DFT results

With r2SCAN, we obtain for SnICl [Pnma] an electron effective mass of 0.51 m0.

Calculations on BaHSI [P6₃mc] with r2SCAN+rVV10 yield a lowest Γ-point optical vibrational wavenumber of 34 cm⁻¹, a highest Γ-point phonon frequency including LO–TO splitting of 2685 cm⁻¹ and an average frequency ω_avg of the polar lattice vibrations of 86 cm⁻¹.

Calculations on ScTaS₄ [P2] with HSE06 yield a calculated Eg (direct) of 1.42 eV.

With a calculation of effective masses (r2SCAN on HSE06's structure, without spin-orbit coupling), we obtain for Li₁₁Hf₁₀O₁₂N₉ [Immm] a minimum eigenvalue of the hole effective-mass tensor of 0.24 m0, a largest principal effective mass of holes of 6.92 m0, an energy separation to the next band at the valence band maximum of 0.03 eV, a smallest splitting between the lowest and next conduction bands near the conduction band minimum of 0.42 eV, a minimum splitting between the top two valence bands near the VBM of 0.01 eV and an absolute CBM offset between spin channels of 0.00 eV.

Calculations on LiSr2CuAs2 [P-6m2] with r2SCAN+rVV10, averaged at 300 K yield a direction-averaged hole mass of 0.291 m0.

With anisotropic Eliashberg theory in PBEsol, we obtain for TaNb [Cmmm] a superconducting transition temperature from anisotropic Eliashberg theory of 11.1 K.

Experimentally, LaPd (Cmcm) has a formation enthalpy of -150 kJ/mol (298 K, high temperature calorimetry). Calculations on LaPd [Cmcm] with r2SCAN+rVV10 yield a ΔEf of -0.8 eV per atom.

With isotropic Eliashberg theory in PBEsol, we obtain for SrCu₂ [P6/mmm] a superconducting transition temperature from isotropic Eliashberg theory of 0.0 K.

With r2SCAN+rVV10, we obtain for RaBa₃Ta₂O₉ [P6₃/m] an average volume per atom of 18 Å3/atom.

Calculations on CuBe₂BS₄ [I4̄2m] (temperature: 300) with Boltzmann equation in PET-MAD, on a structure that the potential relaxed and DFT didn't yield an average lattice thermal conductivity at room temperature from the Boltzmann transport equation with a machine-learned potential of 18.76 W/mK, a κph at room temperature along the most thermally conductive direction, from the BTE using a machine learning potential (MLP) of 18.92 W/mK, a lowest directional lattice thermal conductivity at room temperature from the Boltzmann transport equation with a machine-learning interatomic potential of 18.67 W/mK, a lattice thermal conductivity anisotropy ratio κ_max/κ_min at room temperature (BTE, machine-learned potential) of 1.01, an orientation-averaged phonon thermal conductivity at room temperature excluding phonon-isotope scattering (BTE with MLIP force constants) of 19.15 W/mK and an average phonon linewidth-to-frequency ratio at room temperature from the Boltzmann transport equation with a machine-learned interatomic potential of 0.9 %.

Experimentally, H2O (I41/amd) has a density of 1.5 g/cm³ (ice VIII, 98 K, high-pressure phase held at 1 atm, cell described as cubic). Experimentally, H2O (ice, P63/mmc) has a cohesive energy of 977.22 kJ/mol (270 K, enthalpy of atomisation from thermochemical data). With r2SCAN+rVV10, we obtain for H₂O [I4₁/amd] a ρ of 1.64 g/cm³, an E_hull (compound itself excluded from the hull) of -344 meV atom⁻¹ and an E_coh per atom of 3.57 eV per atom.

Calculations on ScHf₃Sn₂B₄ [P3m1] with r2SCAN yield a ΔEf of -0.8 eV per atom.